DFT results

rutile O2Ti, Mn_Ti, charge 0, spin 3/2, about D2h symmetry, nucleus: Ti with 6 O at 1.92 to 2.00 Å, 3.56 Å from the atom with the most spin, mean of 4 alike
functional: DD-PBE0 on HSE06 geometries
remark: hardly checked against measurements for such a metal
isotropic HFCC of titanium-47: -0.37 MHz
dipolar hyperfine constant T for ⁴⁷Ti (A∥ = a_iso + 2T): -0.13 MHz